Computed values

| Formula | Space group | System | Functional | Remark | Result | observed |
|---|---|---|---|---|---|---|
| Nb2Ga0.25Sn0.75C | #194 | random substitutional alloy | r²SCAN | - | formation energy per atom -0.51 eV/atom | - |
| stannite Ag2CdGeSe4 | - | V_Se, growth conditions most conducive to defect formation | r²SCAN+rVV10 with HSE06 band edges | - | defect formation energy at the valence band maximum (q = +2) 1.20 eV; defect formation energy at the valence band maximum (q = +1) 1.67 eV; defect formation energy at the valence band maximum (q = 0) 1.62 eV; defect formation energy at the valence band maximum (q = -1) 2.36 eV; defect formation energy at the valence band maximum (q = -2) 3.51 eV | - |
| CsCl-type AuZn | - | (110) face, outermost layer AuZn, subsurface AuZn | r²SCAN | - | vertical relaxation of surface gold (negative towards the centre of the slab) 0.00 Å; vertical relaxation of surface zinc (negative towards the centre of the slab) 0.04 Å | - |
| gamma-TaON | - | (110) face, outermost layer O, subsurface N | r²SCAN | - | surface energy 1.07 J/m^2 | - |
| Ba4Zr3TiO12 | #123 | (100) face, outermost layer Ba4O4, subsurface Zr3TiO8, from the bulk band edges | HSE | - | ionisation energy 4.34 eV | - |
| Zn4InGaO7 | #194 | (10-10) face, outermost layer Zn2GaO4, subsurface Zn4In2O6, from the bulk band edges | r²SCAN | - | ionisation energy 6.12 eV | - |
| AgBS2 | #161 | P_S, Wyckoff position 18b at (0.13, 0.02, 0.12), most favourable chemical potential limit for the defect | r²SCAN with HSE06 band edges | further charges may be stable | defect formation energy at the valence band maximum (q = 0) 2.05 eV; defect formation energy at the valence band maximum (q = -1) 2.80 eV | - |
| GaTaF6 | #225 | (110) face, outermost layer 2 F, subsurface GaTaF2 | r²SCAN | - | surface energy 0.07 J/m^2 | - |
| BaZnF4 | #36 | Zn_i, growth conditions most conducive to defect formation | r²SCAN with HSE06 band edges | further charges may be stable | defect formation energy at the valence band maximum (q = +2) -7.45 eV; defect formation energy at the valence band maximum (q = +1) -1.64 eV; defect formation energy at the valence band maximum (q = 0) 2.91 eV | - |
| LaPdSb2 | #129 | (001) face, outermost layer 2 Sb, subsurface La | r²SCAN+rVV10 | - | work function 5.43 eV | - |
| β-BeO | - | C_O | r²SCAN with HSE06 band edges | - | free-to-bound emission linewidth at 300 K (electron capture in charge state 0) 0.91 eV | - |
| luzonite-type InGa3P4 | P-43m | - | r²SCAN with HSE06 band edges | - | p-type limit of EF − EV -0.50 eV; EC − EF at the n-type dopability limit -0.24 eV | - |
| alpha-FeP4 | P21/c | As on P's site, site 4e at 0.07 0.72 0.86, in the growth that favours it most | r²SCAN with HSE06 band edges | - | E_form (EF at midgap) 0.20 eV | - |
| Sr2Si5N8 | #31 | V_Sr⁰, Wyckoff 2a, (x, y, z) = (0, 0.13, 0.37), Sr-rich chemical potentials | r²SCAN | - | formation energy 5.96 eV | - |
| PbTi3O7 | P21/m | Tl on Pb's site, in the growth that favours it most | r²SCAN with HSE06 band edges | - | E_form (EF at midgap) 0.45 eV | - |
| Cu2ZnSnS4 | #121 | (101) face, outermost layer half a layer of Zn, subsurface S, from the bulk band edges | r²SCAN | - | ionisation energy 5.09 eV | Cu2ZnSnS4 (I-4): ionisation energy = 5.28 eV (single crystal, XPS) |